DFT results

| compound | symmetry | theory | result |
|---|---|---|---|
| ZrAl2MgN4 | R3m | r2SCAN | total magnetic moment per atom 0.00 μ_B/atom |
| CrCo2AsO6 | R3 | r2SCAN+U | mean atomic volume 9.7 Å³/atom |
| alpha-MnTe | - | HSE06+D3 | total magnetic moment per atom 0.00 μ_B/atom |
| TiFeSr2O6 | C2/m | r2SCAN | total magnetic moment per atom 0.00 μ_B/atom |